Calculated properties

Compound & Symmetry & System & Theory & Remark & Result & lab value \\
\hline
CGe₃ & P3m1 & (11-20) surface, t_film = 5.3 Å & GGA-PBE & doubtful: it includes the strain energy of another functional's geometry & surface energy per unit area 0.45 J/m² & - \\
Ga3PO7 & R3m & - & GGA-PBEsol & doubtful: it includes the strain energy of another functional's geometry & formation energy per atom -1.99 eV per atom & - \\
InTe & I4/mcm & Te-site P, +1% biaxial strain in the (001) plane, 1/16 doping & r²SCAN & doubtful & substitution energy 1.14 eV & - \\
Al₂B₃GaN₃P₃ & P31m & (10-10) surface, t_film = 9.6 Å & GGA-PBE & - & surface energy per unit area 1.23 J/m² & - \\
Al₂B₃GaIn₄Sb₁₀ & C2 & - & PET-OMat-S (machine-learned potential) & - & longitudinal acoustic velocity (polycrystalline average) 4.030 km/s; transverse elastic wave velocity in the polycrystal 2.247 km/s; Debye temperature from elastic constants 244.1 K & - \\
Sr2Pt2Cd & Immm & (100) surface, 4.5 Å film & GGA-PBEsol & - & mean distance to the closest neighbouring atom 2.795 Å; film thickness (nucleus to nucleus) 3.509 Å; minimum atomic pair distance r_min 2.632 Å & - \\
FeB-type NiY & - & (001) surface, t_film = 10.8 Å & r²SCAN & - & E_vac − E_F 3.13 eV & - \\
Au5CuSn6 & C2/m & (100) surface, 13.2 Å film & GGA-PBEsol & - & surface energy per unit area 0.80 J/m² & - \\
fcc Au & - & (111) surface, t_film = 9.4 Å & CHGNet 0.3.0 (machine-learned potential) & - & surface energy per unit area 0.36 J/m² & Au (Fm-3m): mean surface energy 1.41 J/m² (near melting point) \\
AlCuNb₂ & Pmmm & +1% (001) epitaxial strain, {100} in tetragonal indexing & optB88-vdW & - & electronic density of states near the Fermi level (within about 0.4 eV) 0.664 states/eV per atom & - \\
ordered Al₀.₅Ga₀.₅PSe₄ & C2 & Se-site Cl (site 3 of 4), dopant: Cl, 12.5% & GGA-PBEsol & - & mean dopant–neighbour distance over the 2 closest atoms 2.740 Å; ΔV/V (per-atom volumes) 12.50 % & - \\
BiLi₃ & P6₃/mmc & (10-10) surface, t_film = 8.3 Å & HSE06 & - & valence band maximum below the vacuum level 3.81 eV & BiLi3 (Fm-3m): ionisation energy 3.6 eV (photoemissive threshold) \\